[LAK on r2SCAN geometries] InGaZnO4 (amorphous, low density, 5.24 g/cm³), O atom (bonded to 2 Ga and 1 Zn; 3.70 Å from the defect) at interstitial H (charge -1; as H on metal; nearest metals Zn at 1.6 Å, Zn at 1.7 Å, In at 3.3 Å, Zn at 3.4 Å and Zn at 3.4 Å) (remark: such values missed their lab check; a learned potential made the glass; usually not the lowest form at this charge): ¹⁷O C_Q = 5.00 MHz